crystal & symmetry & system & functional & remark & result \\
\hline
H penetration into stepped Ru(101̄5) & - & θ_H = 9.9 nm⁻² (10 atoms/cell), least-bound adatom, IS: lowest on-surface minimum, FS: lowest subsurface minimum at depth ≤ 2.15 Å, rest of the adlayer still adsorbed & BEEF-vdW on rescaled rev-vdW-DF2 geometries & not checked against measurements & overall barrier (without zero-point energy) 1.07 eV \\
gaseous TaI2 & - & name: tantalum diiodide & G0W0@ωB97X-D3(BJ)//ωB97X-D3(BJ) & not checked against measurements; a ground state's spin is unsure & binding energy of occupied level 7 (counted from the highest, with levels of like energy grouped) 21.0 eV \\
interstitial O near the a-HfO₂/a-In₂O₃ interface & - & in amorphous In₂O₃, 6.8 Å away from interface 1, relaxed coordination 1 × In + 2 × O in charge state +2 and 4 × In in charge state -2 & r²SCAN & one site in one model; one charge is only metastable; the glass itself may hold the carrier; includes a wider rearrangement of the stack; the defect moves or rebonds away from this site; not converged with the cell's size; its depth differs with its charge; the same calculation in HSE06 missed its lab check & transition level above valence band of amorphous In2O3 (0/-1) 1.85 eV \\
CuAu-I ordered In₀.₅Ga₀.₅As & P4̄m2, No. 115 & Be–S defect pair (Be_Ga–S_As), In and Ga in alternate (001) planes (the real alloy is mostly random), charge 0, atom: In with 3 As at 2.61 to 2.63 Å and 1 S at 2.64 Å, 2.6 Å from the defect & HSE06 ΔSCF on r2SCAN geometries & such values missed their lab check, which had only other elements; one k-point can split like atoms by about 0.3 eV & core-level In 3d binding-energy shift (relative to the perfect crystal) 0.38 eV \\
O vacancy near the SiO₂ interface on the polar faces of 4H-SiC (model 3) & - & depth 1.1 Å from interface 1 into amorphous SiO₂, 4H-SiC Si face (0001), site bonded to 2 Si & HSE06 & one site in one model & net spin moment (charge state +1) 1 μB; shortest distance across the vacancy, Si-Si (charge state +1) 4.77 Å; largest Hirshfeld spin of one atom, on Si (charge state +1) 0.66 μB \\
initially bare CoSi2(111), ending in a Si-Co-Si trilayer, after adsorbing 3.6 Br per nm² & - & reaction 1/2 Br2(g) → Br(surface), 1.10 nm² cell & r2SCAN+rVV10 & not checked against measurements & mean reaction energy (from zero up to this coverage) -1.91 eV; mean reaction energy (from 0.9 per nm² up to this coverage) -1.91 eV \\
surface reaction CH₂C(CH)O_ads → CHC(CH)O_ads + H_ads on RuAl(110), Al/Ru termination & - & - & harmonic transition-state theory on r2SCAN+rVV10//rev-vdW-DF2 & the same calculation in rev-vdW-DF2 missed its lab check on barriers; the slab's lower magnetic state isn't used & log10 of the forward rate constant in s⁻¹ (200 °C) 3.8; log10 of the forward rate constant in s⁻¹ (300 °C) 5.4; log10 of the forward rate constant in s⁻¹ (400 °C) 6.5; log10 of the backward rate constant in s⁻¹ (300 °C, per site at unit coverages) 5.5 \\
ordered Hf₀.₅Zr₀.₅O₂ & Pc, No. 7 & W–H defect pair (W_Hf–Hᵢ), μ_tot(q = +1) = 2 μB, μ_tot(q = 0) = 1 μB, q = 0 in a metastable atomic configuration & HSE06 & the host also self-traps holes; such energies were too low in their lab check & vertical emission energy if radiative (hole capture at charge 0) 3.78 eV \\